Hf7 O16 Pb2 (R-3), strained +3.6% in shear between [1-100] and [0001] by DFT (PBEsol) → mean electron mass 0.76 m_e